monoclinic ZrO2, Ca_{Zr}-La_{Zr} pair by DFT-HSE06 (remark: the host may rearrange around Ca_Zr–La_Zr(0); the host may rearrange around Ca_Zr(0)) => binding energy (positive if they attract) (between neutral defects) 0.75 eV